Calculated properties

PET-OMat-S (machine-learned potential) predicts that Ag replacing Pd (8-fold site) in trigonal Al2Mg3Pd4 [P-3m1] (1 in every 16 substituted) has an energy of substitution of 1.4 eV. r²SCAN gives Li replacing Zn in tetragonal Co2GaIr2Ti2Zn [P-4m2] (1 in every 4 substituted) an energy of substitution of 0.6 eV. HSE gives Re replacing Ta in D022 tantalum trialuminide (1 in every 9 substituted) an energy of substitution of 1.1 eV. GGA-PBEsol predicts that S substituting for B in Ni2B [I4/mcm] (1 in 8) has an energy of substitution of 1.1 eV. r2SCAN+rVV10 predicts that I replacing Te in triclinic Ag2S3SnTeZn [P1] (1 in every 5 substituted) (remark: doubtful: it includes the strain energy of another functional's geometry) has an energy of substitution of -0.1 eV. vdW-DF2 predicts that As substituting for S (site 4 of 4) in Y2MnS4 [Cmc21] (1 in 16) (remark: not the ground state; doubtful: it includes the strain energy of another functional's geometry) has an energy of substitution of 3.3 eV. r²SCAN predicts that Bi substituting for Sn in stannite Cu2HgSnSe4 [I-42m] (1 in 5) (remark: doubtful) has an energy of substitution of 0.9 eV. rVV10 predicts that Ag replacing Cu in monoclinic CoCuF6 [C2/m] (1 in every 4 substituted) (remark: doubtful: the cells may be in different spin or electronic states, so their differences needn't come from the stated change) has an energy of substitution of 2.0 eV. MS-B86bl predicts that vanadium replacing Ta in M-yttrium tantalate (1 in every 4 substituted) has an energy of substitution of 1.8 eV. HSE predicts that Se replacing N (site 3 of 4) in monoclinic C3Hf5N4Zr2 [Cm] (1 in every 12 substituted) has an energy of substitution of 3.6 eV. PET-OMAD-S (machine-learned potential) gives W substituting for Nb (next to 3 C and 3 N) in Zr3Nb2CN4 [Cm] (1 in 6) an energy of substitution of 1.8 eV. HSE gives Lu replacing Y in hexagonal N2TaY [P63/mmc] (1 in every 8 substituted) (remark: doubtful: it includes the strain energy of another functional's geometry) an energy of substitution of -0.2 eV. PET-MAD-S 1.6 (machine-learned potential) gives Ga replacing Ge in monoclinic C4GeSi4Sn [Cm] (1 in every 5 substituted) an energy of substitution of -0.2 eV. r²SCAN predicts that Se replacing Br in hexagonal lanthanum bromide (1 in every 18 substituted) has an energy of substitution of 2.3 eV. PET-MAD-S 1.6 (machine-learned potential) gives As replacing Sb in trigonal Ag2BaSb2Sr [P-3m1] (1 in every 8 substituted) an energy of substitution of 0.0 eV. r²SCAN predicts that Sn substituting for In in DyCu4In [F-43m] (1 in 4) (remark: doubtful: the cells may be in different spin or electronic states, so their differences needn't come from the stated change) has an energy of substitution of -1.4 eV. GGA-PBEsol predicts that Rh replacing Nb (8-fold site) in gamma-pentaniobium trisilicide (1 in every 20 substituted) has an energy of substitution of 0.3 eV. r²SCAN gives Au replacing Ag (6-fold site) in cubic Ag8Ca3 [Im-3m] (1 in every 32 substituted) an energy of substitution of -0.7 eV. optB86b-vdW gives W replacing Ti in epsilon-dititanium nitride [P42/mnm] (1 in every 16 substituted) (remark: doubtful: it includes the strain energy of another functional's geometry) an energy of substitution of 1.5 eV. r2SCAN+SOC gives Ru substituting for Ir in TiIrAl5 [P4/mmm] (1 in 4) an energy of substitution of 0.7 eV. WC predicts that Zr replacing Pb in orthorhombic lead dioxide (PbO2) [Pnma] (1 in every 8 substituted) (remark: doubtful: it includes the strain energy of another functional's geometry) has an energy of substitution of -7.9 eV. GGA-PBEsol gives Sb replacing Ca (site 1 of 2) in rhombohedral Ca2O6TeZn [R3] (1 in every 6 substituted) (remark: doubtful) an energy of substitution of 5.5 eV. r²SCAN predicts that Cl replacing Se (next to 4 Zn) in orthorhombic MgSSe2Zn2 [Imm2] (1 in every 10 substituted) has an energy of substitution of 1.6 eV. HSE predicts that Al replacing Cd (site 3 of 3) in monoclinic AsCd3I3 [Pm] (1 in every 12 substituted) (remark: doubtful: it includes the strain energy of another functional's geometry) has an energy of substitution of 1.0 eV.